- In4SiS3 in Pmmm, No. 47: HISS+SOC (remark: doubtful: it includes the strain energy of another functional's geometry) energy relative to the I4/mmm ordering 3.974 meV atom⁻¹
- Nb6MoRu in Pmmm: PET-OMat-S (machine-learned potential) energy relative to the I4/mmm ordering 2.787 meV atom⁻¹